Computed values

[harmonic transition-state theory on RPBE//rev-vdW-DF2] H transfer from adsorbed SiH₃Cl to the surface, leaving adsorbed SiH₂Cl, on Si-terminated C54-TiSi₂(111) already bearing 1.7 C₆H₆ per square nanometer, surface cell area 1.82 nm²: log10 of the backward rate constant in s⁻¹ (300 °C, per site at unit coverages) = 7.4, log10 of the reaction probability per collision from the gas (300 °C, if the layer doesn't block it) = -6.5
[harmonic transition-state theory on r2SCAN+rVV10//rev-vdW-DF2] decomposition of surface-bound Si₂H₆ to surface-bound SiH₃SiH₂ and H on Rh(211) with 5.6 coadsorbed Cl atoms per nm², surface cell area 1.07 nm² (remark: the same calculation in rev-vdW-DF2 missed its lab check on clean surfaces' barriers; a bond is so stretched that an adsorbate may be little more than its pieces; an adsorbed state may be short-lived; the saddle has no imaginary mode on a rigid slab; the saddle is mainly another motion than the bond's breaking; the slab's lower magnetic state isn't used): log10 of the backward rate constant in s⁻¹ (300 °C, per site at unit coverages) = -10.3
[harmonic transition-state theory on rev-vdW-DF2] bond scission step Si₂H₆* → SiH₃SiH₂* + H* on the Ni/Si-terminated (111) facet of NiSi at an initial coverage of 6.9 Cl* per nm², surface cell area 1.16 nm² (remark: this method missed its lab check on clean surfaces' barriers; the layer rearranges into a higher form than its reference, and a lower one may exist; the surface itself rearranges): log10 of the backward rate constant in s⁻¹ (300 °C, per site at unit coverages) = 9.0
[harmonic transition-state theory on optB88-vdW//rev-vdW-DF2] the reaction Ta(CH3OH)(CH3O)4(NH2)* → Ta(CH3O)4(NH2)* + CH3OH* on N-terminated ε-TaN(10-11) (remark: the same calculation in rev-vdW-DF2 missed its lab check on barriers; a bond is so stretched that an adsorbate may be little more than its pieces): log10 of the backward rate constant in s⁻¹ (300 °C, per site at unit coverages) = -2.3
[harmonic transition-state theory on RPBE//rev-vdW-DF2] splitting of molecularly adsorbed I2 into 2 I adatoms on Al/Rh-terminated RhAl(110) (remark: no saddle, as the path falls straight to the products; a reactant or product has no intact minimum): log10 of the backward rate constant in s⁻¹ (300 °C, per site at unit coverages) = -6.3
[harmonic transition-state theory on RPBE//rev-vdW-DF2] reaction MoCp2Cl2* → MoCp2Cl* + Cl* on Mo(110) (remark: an adsorbate's ring lies on the surface, and has nearly left its metal; it probably has a faster way to split; further bonds break past the saddle): log10 of the backward rate constant in s⁻¹ (300 °C, per site at unit coverages) = -11.8
[harmonic transition-state theory on r2SCAN+rVV10//rev-vdW-DF2] AlH(CH₃)₂(ads) → AlH(CH₃)(ads) + CH₃(ads) on Al₃Ti(110) (Al termination, Cl precoverage 10.0 nm⁻²), surface cell area 1.4 nm² (remark: the same calculation in rev-vdW-DF2 missed its lab check on clean surfaces' barriers; the surface itself rearranges; the layer rearranges into a lower form than its reference; an adsorbed state may be short-lived; the layer has a lower arrangement that the search missed; may include a further rebuilding of the surface; only an estimate, as no saddle converged): log10 of the backward rate constant in s⁻¹ (300 °C, per site at unit coverages) = 11.6
[harmonic transition-state theory on optB88-vdW//rev-vdW-DF2] H elimination from adsorbed SiH₃CH₃ to adsorbed SiH₂CH₃ on Si-terminated PtSi(011) (lattice axes b < a < c) carrying 15.8 preadsorbed Si/nm², surface cell area 1.58 nm² (remark: the same calculation in rev-vdW-DF2 missed its lab check on clean surfaces' barriers; the surface itself rearranges; the layer rearranges into a lower form than its reference; an adsorbed state may be short-lived; the search may have missed a lower arrangement of the layer): log10 of the backward rate constant in s⁻¹ (300 °C, per site at unit coverages) = -6.8